DFT results

Calculations on SiPb (P63/mmc) with optB86b-vdW yield a calculated band-gap energy of 0.0 eV.
With PBEsol, we obtain for MoTiN<sub>2</sub> (P-6m2) (pressure: 4 GPa) a calculated band-gap energy of 0.0 eV.
With HSE06, we obtain for HgCd<sub>3</sub>STe<sub>3</sub> (Imm2) a calculated band-gap energy of 1.1 eV.
Experimentally, Hf3N4 (I-43d) has a band gap of 1.8 eV (cubic (c-Hf3N4)). With LDA, we obtain for cubic Hf3N4 (I-43d) a calculated band-gap energy of 0.9 eV.
With PBE, we obtain for Sr<sub>2</sub>RbCsI<sub>6</sub> (P4/mmm) a calculated band-gap energy of 3.5 eV.
With LDA, we obtain for Bi<sub>2</sub>Mg<sub>2</sub>Ba (P-3m1) (uniaxial strain ∥ [0001]: +2.4%, transverse dimensions constant) a calculated band-gap energy of 0.5 eV.
With PBEsol, we obtain for LiNa<sub>2</sub>S<sub>3</sub> (Amm2) a calculated band-gap energy of 0.5 eV.
With PBEsol+D3, we obtain for ordered Al<sub>0.5</sub>Ga<sub>0.5</sub>As (Pmn2<sub>1</sub>) a calculated band-gap energy of 1.2 eV.